Calculated properties

PBEsol predicts that the (100) face of GdAlO3 perovskite (Pnma) (8.0 Å film) has a largest on-site spin moment of 6.863 μ_B. r2SCAN gives Ir substituting for Mg in MgC2 (P42/mnm) (1 in 16) (remark: doubtful: the result may have an error that comes from the set-up or the analysis) a largest on-site spin moment of 0.603 μ_B. PBEsol predicts that the (11-20) face of rhombohedral barium osmium fluoride (BaOsF6) (R-3) (11.2 Å film) has a largest on-site spin moment of 1.144 μ_B. r2SCAN predicts that the (110) face of orthorhombic magnesium vanadium oxide (MgVO3) (Cmcm) (18.6 Å film) has a largest on-site spin moment of 0.790 μ_B.